Simulation summary

Ir(CH<sub>2</sub>CHCH)(CO)<sub>3</sub>* → Ir(CO)<sub>3</sub>* + CH<sub>2</sub>CHCH* on Ir(111); rev-vdW-DF2 (remark: this method puts whole depositions too far uphill); reaction energy with each species adsorbed separately: -0.57 eV
H_i in a-In-Ga-Zn-O (In:Ga:Zn = 1:4:1), 174-atom sample no. 7; DD-PBE0 (remark: a learned potential made the glass; not checked against measurements); position of the (+1/-1) defect level below the bottom of the conduction band (energetically most favourable site for each charge, hydride centres only at -1): 0.09 eV; (+1/-1) charge transition level below the conduction band minimum, between the most stable site of each charge state: 0.09 eV
amorphous SiO<sub>2</sub> with 4.1 OH per 100 Å² of surface, HfCl4 adsorbed on a full inhibitor layer of butyl(dimethylamino)dimethylsilane (bound by SiMe2(nBu)(NMe2) + H* → SiC6H15* + C2H7N; 2.1 per nm²), less one molecule per cell,, 1.45 nm² cell; transition-state theory on rev-vdW-DF2//r²SCAN+rVV10 (remark: not checked against measurements; one patch of a glass that a learned potential made; the slab has a lower form; with estimated vibrations); Arrhenius E<sub>a</sub> for molecular desorption at 250 °C: 0.77 eV; base-10 logarithm of the rate constant for desorption of the intact molecule in s⁻¹ at 150 °C: 8.5; base-10 logarithm of the rate constant for desorption of the intact molecule in s⁻¹ at 250 °C: 10.3; base-10 logarithm of the rate constant for desorption of the intact molecule in s⁻¹ at 350 °C: 11.5
perovskite compound CaZrO<sub>3</sub>, (001) film at -3% biaxial strain, space group P21/m, pseudocubic axes a ≤ b; DFT-PBEsol (remark: the same calculation in r2SCAN+rVV10 missed its lab check; r2SCAN+rVV10 missed a lab check of how strain shifts anatase's soft mode); soft-mode frequency (E ∥ a): 214 1/cm; soft-mode frequency (E ∥ b): 69 1/cm; soft-mode wavenumber along c: 105 1/cm; ratio of the soft-mode dielectric strength to the ionic permittivity along a: 0.35; Δε<sub>soft</sub>/ε<sub>ion</sub> along b: 0.55; fractional soft-mode contribution to ε<sub>ion</sub> along c: 0.45